DFT results

magnesium monoxide, Ge substituting for Mg (Ge_Mg), in the q = +2 charge state; r2SCAN; displacement of Ge from the lattice site: 0.00 Å
indium mononitride, Ge substituting for In (Ge_In), in the q = +1 charge state; r2SCAN; displacement of Ge from the lattice site: 0.01 Å